DFT results

WC predicts that Ta8Nb3 intermetallic [No. 12] (P = 1.5 GPa) has a calculated band gap of 0.00 eV. HISS gives La3Cu2Zn4 [C2/m] (+1.2% shear strain between [100] and [010]) a calculated band gap of 0.00 eV. r2SCAN+D3(BJ) gives vanadium diselenide [No. 160] (P = 0.5 GPa) a calculated band gap of 0.20 eV. DFT (LDA) gives the magnesium lead iodide MgPb2I6 [No. 12] a calculated band gap of 2.40 eV.